First-principles data

We ran PET-OMAD-S (machine-learned potential) on indium(III) nitride (InN) (P6$_{3}$/mmc) and found that its shear modulus (Hill average) is 42.82 GPa, its Young's modulus (Hill average) is 118.0 GPa, its energy relative to the wurtzite structure is 332.9 meV/atom and its Poisson's ratio (Hill average) is 0.379. When PdYSb (F$\bar{4}$3m) (same cell size and shape as YNiSb) is calculated with DFT-r2SCAN, the shear modulus (Hill average) is 63.67 GPa, the Young's modulus (Hill average) is 168.2 GPa, the elastic constant C11 is 240.4 GPa, the elastic constant C12 is 115.2 GPa and the elastic constant C44 is 64.37 GPa.